Mg2ZnIn [Cmmm] was studied in r²SCAN, where its mean Fermi velocity equals 11.23 10⁵ m/s, its Drude plasma energy (mean over directions) equals 8.806 eV and its resistivity times mean free path, ρλ (mean over directions) equals 8.696 10⁻¹⁶ Ω m².

Within TM, Zr2PdN [R-3m] is found to have a density of states within about 0.2 eV of the Fermi level of 0.691 states/eV per atom and a mean Fermi velocity of 3.160 10⁵ m/s.

As measured, unstrained TiO2 (anatase, I41/amd) has a band gap of 3.28 eV (commercial powder, 9 m2/g). anatase TiO2 (uniaxial strain ε = +0.75% along [100]) was studied in DD-PBE0, where its calculated band gap equals 3.55 eV.

Within r²SCAN, Ni2CuGa [I4/mmm] is found to have a volume of 11.3 Å³ per atom.